Computed values

m-zirconium dioxide, Nb incorporated on the Zr sublattice, charge -1, spin 1, about C1 symmetry, nucleus: Zr with 7 O at 2.05 to 2.29 Å, 3.43 Å from the atom with the most spin by DD-PBE0 on HSE06 geometries (remark: not checked against measurements) → ⁹¹Zr quadrupole coupling constant C_Q -20.4 MHz